Computed values

Zn4CdSe4Te (R3m) / Stillinger-Weber (force field) / K0 68 GPa
Zr3C2 (P-3m1) / TM / electronic DOS in a window of about ±0.2 eV centered on the Fermi energy 0.496 states/eV per atom
MgCd3S3Te (R3m) / PET-OMAD-S (machine-learned potential) / formation energy -0.7 eV/atom
Be2STe (I-42d) / GAM / ε(0) 9
Au2VNb (P4/mmm), +1.5% isotropic strain within the (110) plane / optPBE-vdW / calculated VBM–CBM gap 0.0 eV
Ga2AsSb (P3m1), at p = 6 GPa / r2SCAN meta-GGA / unit-cell edge length a 4.048 Å / length of lattice vector c 13.38 Å / volumetric mass density 5.879 g cm⁻³ / mean nearest-neighbor separation 2.459 Å / min. Sb–1NN distance 2.529 Å / first-shell Sb bond distance (max.) 2.587 Å
alpha-Ti (P63/mmc), +1% uniaxial strain along [11-20] / r2SCAN meta-GGA (remark: without LO-TO splitting) / highest optical phonon frequency at Γ 171 cm⁻¹
Sr2SeS5 (P1) / Hartree-Fock / calculated VBM–CBM gap 8.3 eV
CuAcOTe (P4/nmm), -1% isotropic strain within the (001) plane / r2SCAN meta-GGA / ε(0) 16
SrLi2SiO4 (I-42m) / DFT (PBEsol) / V/N 11 A^3/atom
SnLa2CaN (P4/mmm) / PET-MAD-S 1.6 (machine-learned potential) / elastic stiffness coefficient c44 53.53 GPa / isotropic Poisson ratio (VRH) 0.243 / longitudinal acoustic velocity (polycrystalline average) 4.772 km/s / transverse elastic wave velocity in the polycrystal 2.780 km/s / Debye temperature from elastic constants 311.9 K
Pd2AuAgSr2Si4 (C222) / r2SCAN+rVV10 / electronic DOS in a window of about ±0.2 eV centered on the Fermi energy 0.383 states/eV per atom
AgRh2Ca2 (Immm) / DFT (PBEsol) (remark: without LO-TO splitting) / highest optical phonon frequency at Γ 233 cm⁻¹
Ra2ZrTiO6 (Fm-3m) / r2SCAN+D3(BJ) (remark: doubtful) / electron effective mass m* 0.71 m_e
SnNb (P2_13) / r2SCAN meta-GGA / electron-phonon coupling strength λ 0.405 / mean free path le of conduction electrons at 300 K 5.270 nm
MgPd5Te (P4/mmm) / PET-OMat-S (machine-learned potential) / formation energy -0.5 eV/atom